When hexagonal ZrScHg6 (P-6m2) is calculated with r2SCAN+D3(BJ) (remark: doubtful: it includes the strain energy of another functional's geometry), the energy of formation is -0.23 eV per atom.
When tin-site antimony in trigonal ordered Sn0.125Ge0.625Si0.25 (P3m1) (1 out of 4) is calculated with GFN1-xTB (tight binding), the density of states within about 0.4 eV of the Fermi level is 0.137 states/eV per atom.
We ran LAK on a neutral As vacancy (next to 1 Al and 3 Ga) in CuPt-ordered GaAlAs2 (R3m) (28-atom cell, from the pure elements) (remark: doubtful: it includes the strain energy of another functional's geometry) and found that its defect formation energy is 4.03 eV.
When a rhombohedral NaInSe2(11-20) slab (R-3m) (film 7.9 angstroms in thickness) is calculated with DFT-PBEsol, the electron affinity is 3.65 eV.
We ran r2SCAN+rVV10 on trigonal CaPb3I8 (P-3m1) and found that its shear modulus (Hill average) is 7.26 GPa, its Young's modulus (Hill average) is 18.61 GPa, its elastic constant C11 is 29.70 GPa, its elastic constant C12 is 9.18 GPa, its elastic constant C13 is 8.62 GPa and its elastic constant C33 is 18.54 GPa.
When a slab cut parallel to the (10-10) plane of Zn (~11 Å thick, outermost Zn replaced by In) is calculated with rev-vdW-DF2, the density of states within about 0.2 eV of the Fermi level is 0.345 states/eV per atom.
We ran DFT-PBEsol on a monoclinic ordered PtGe0.5Si0.5(010) slab (P21/m) (film 7.3 angstroms in thickness) and found that its surface energy is 1.52 J/m².
We ran DFT-PBEsol on an orthorhombic NbMnP(010) slab (Pnma) (film 3.6 angstroms in thickness) and found that its density of states within about 0.2 eV of the Fermi level is 0.866 states/eV per atom, its spin polarisation near the Fermi level is 9.03 % and its largest spin moment on one atom is 1.530 μB.